Calculated properties

1. a-InGaZnO4 (low density, 4.75 g/cc), O atom (bonded to 1 Ga and 2 Zn; 3.26 Å from the defect) at an O vacancy holding one H (charge -1; as H on metal; the missing O was bonded to 1 In, 1 Ga and 1 Zn; nearest metals In at 2.0 Å, Zn at 2.0 Å, Ga at 2.0 Å, Ga at 3.0 Å and Zn at 3.7 Å): DFT-r2SCAN (remark: such values missed their lab check; a learned potential made the glass; it may ionize in a larger cell; metals trap two of the electrons, and in HSE06 such forms are almost never as stable as charge +1) ¹⁷O quadrupole coupling C_Q (eQV_zz/h) 5.58 MHz, EFG asymmetry parameter η 0.20
2. amorphous In-Ga-Zn oxide (In:Ga:Zn = 3:1:2), O atom (bonded to 2 In and 1 Ga; 2.58 Å from the defect) at an O vacancy holding one H (charge -1; as H on metal; the missing O was bonded to 3 In; nearest metals In at 1.5 Å, In at 2.2 Å, Ga at 2.5 Å, In at 2.7 Å and In at 3.5 Å): HSE06 on r2SCAN geometries (remark: such values missed their lab check; a learned potential made the glass; it may ionize in a larger cell; metals trap two of the electrons, and in HSE06 such forms are almost never as stable as charge +1; includes a lasting rearrangement of the glass) ¹⁷O quadrupole coupling C_Q (eQV_zz/h) 6.47 MHz
3. am-Ga2O3, O atom (bonded to 3 Ga; 3.11 Å from the defect) at interstitial H (charge -1; as a hydroxyl; nearest metals Ga at 2.4 Å, Ga at 2.4 Å, Ga at 2.8 Å, Ga at 3.0 Å and Ga at 3.3 Å): LAK on r2SCAN geometries (remark: such values missed their lab check; a learned potential made the glass; metals trap two of the electrons, and in HSE06 such forms are almost never as stable as charge +1; includes a lasting rearrangement of the glass) ¹⁷O quadrupole coupling C_Q (eQV_zz/h) 4.65 MHz
4. amorphous 3:1:1 indium-gallium-zinc oxide, O atom (bonded to 4 In; 2.67 Å from the defect) at interstitial H (charge -1; as H on metal; nearest metals In at 1.9 Å, In at 2.1 Å, In at 2.9 Å, In at 3.2 Å and In at 3.7 Å): DFT-r2SCAN (remark: such values missed their lab check; a learned potential made the glass; usually not the lowest form at this charge; includes a lasting rearrangement of the glass) ¹⁷O quadrupole coupling C_Q (eQV_zz/h) -1.02 MHz, EFG asymmetry parameter η 0.56
5. amorphous 2:1:1 indium-gallium-zinc oxide, O atom (bonded to 2 In and 1 Ga; 3.67 Å from the defect) at an O vacancy holding one H (charge +1; as H on metal; the missing O was bonded to 3 In and 1 Zn; nearest metals In at 1.9 Å, In at 2.5 Å, Zn at 2.6 Å, In at 2.7 Å and In at 3.3 Å): HSE06 on r2SCAN geometries (remark: such values missed their lab check; a learned potential made the glass; includes a lasting rearrangement of the glass) ¹⁷O quadrupole coupling C_Q (eQV_zz/h) 5.07 MHz
6. amorphous In-Zn oxide (In:Zn = 1:3), O atom (bonded to 2 In and 2 Zn at 1.97 to 2.17 Å), defect-free, quenched sample 1: HSE06 on r2SCAN geometries (remark: such values missed their lab check; a learned potential made the glass) ¹⁷O quadrupole coupling C_Q (eQV_zz/h) -1.56 MHz
7. In-Ga-O in the amorphous phase (In:Ga at. ratio 1:2), O atom (bonded to 1 In and 2 Ga; 3.99 Å from the defect) at interstitial H (charge -1; as H on metal; nearest metals Ga at 1.5 Å, Ga at 2.1 Å, In at 2.8 Å, Ga at 2.8 Å and In at 2.9 Å): LAK on r2SCAN geometries (remark: such values missed their lab check; a learned potential made the glass; usually not the lowest form at this charge) ¹⁷O quadrupole coupling C_Q (eQV_zz/h) -3.29 MHz
8. In-Zn-O in the amorphous phase (In:Zn at. ratio 1:1), O atom (bonded to 2 In and 2 Zn; 2.80 Å from the defect) at interstitial H (charge +1; as a hydroxyl; nearest metals Zn at 2.2 Å, Zn at 2.3 Å, In at 2.4 Å, Zn at 2.8 Å and In at 2.9 Å): DFT-r2SCAN (remark: such values missed their lab check; a learned potential made the glass) ¹⁷O quadrupole coupling C_Q (eQV_zz/h) 3.42 MHz, EFG asymmetry parameter η 0.53
9. amorphous 1:4:1 indium-gallium-zinc oxide, O atom (bonded to 2 In and 1 Ga; 2.78 Å from the defect) at interstitial H (charge -1; as H on metal; nearest metals In at 1.9 Å, In at 2.0 Å, Zn at 2.8 Å, In at 2.9 Å and Ga at 3.2 Å): HSE06 on r2SCAN geometries (remark: such values missed their lab check; a learned potential made the glass; usually not the lowest form at this charge) ¹⁷O quadrupole coupling C_Q (eQV_zz/h) 5.22 MHz
10. amorphous 4:2:3 indium-gallium-zinc oxide, O atom (bonded to 1 In and 3 Zn; 3.49 Å from the defect) at interstitial H (charge +1; as a hydroxyl; nearest metals Ga at 2.3 Å, Zn at 2.4 Å, Ga at 2.8 Å, In at 3.1 Å and Zn at 3.2 Å): DFT-r2SCAN (remark: such values missed their lab check; a learned potential made the glass) ¹⁷O quadrupole coupling C_Q (eQV_zz/h) 2.68 MHz, EFG asymmetry parameter η 0.81